DFT results

formula, system, functional, remark, isotropic ¹⁷⁷Hf hyperfine coupling a [MHz], axial ¹⁷⁷Hf hyperfine coupling b (A∥ = a + 2b) [MHz]
baddeleyite-type hafnium dioxide, "Be incorporated on the Hf sublattice, charge -1, spin 1/2, about C1 symmetry, nucleus: Hf with 7 O at 2.03 to 2.20 Å, 2.19 Å from the atom with the most spin", r2SCAN on HSE06 geometries, this charge is never the stable one; the isotropic part lacks core polarization, -21.1, -0.72